First-principles data

monoclinic ordered Ba0.5Sr1.5SnO4 (space group Cm, no. 8) by DFT (LDA) → harmonic mean of the directional hole effective masses 5.259 m_0
monoclinic CdMn3Mg4S4Te4 (space group Cm, no. 8) by DFT-r2SCAN → harmonic mean of the directional hole effective masses 0.480 m_0, largest local spin magnetic moment μ_spin 4.434 μ_B, mixing enthalpy with respect to Pmc21 MgCdSTe and Pmc21 MgMnSTe -1.12 meV/atom
monoclinic ordered Ba0.75Sr1.25Bi2O5 (space group Pm, no. 6) by DFT-r2SCAN → harmonic mean of the directional hole effective masses 1.540 m_0, mixing enthalpy with respect to Pnma Sr2Bi2O5 and Pnma Ba2Bi2O5 4.306 meV/atom
triclinic SrAs2Se3S (space group P1, no. 1) by DFT-r2SCAN → harmonic mean of the directional hole effective masses 1.406 m_0, Voigt–Reuss–Hill shear modulus 8.74 GPa, polycrystalline Young's modulus (Hill) 22.98 GPa, mixing enthalpy with respect to P1 SrAs2S4 and P1 SrAs2Se4 -10.75 meV/atom, Poisson's ratio from the Hill-averaged bulk and shear moduli 0.315, longitudinal acoustic velocity (polycrystalline average) 2.793 km/s